First-principles data

Calculations on C3H4AgN3 (Pna21) with r²SCAN+rVV10 shifted to the HSE06 gap yield a photon energy at which the direct absorption coefficient reaches 1 μm⁻¹ of 5.35 eV, a theoretical absorption threshold measured from the band-gap energy of 0.05 eV, a photon energy at which the direct absorption coefficient reaches 10 μm⁻¹ of 5.78 eV, a direct contribution to the absorption coefficient at 589 nm of 0.00 per μm and a limiting efficiency of a 0.5-micrometre-thick solar cell based on the direct absorption spectrum of 0.0 %.

With r2SCAN, we obtain for RbMgRhF6 (Imma) a distance to the convex hull of 0.0 meV atom⁻¹, a cohesive energy of the solid of 4.27 eV atom⁻¹ and a mass per unit volume of 4.00 g/cm3.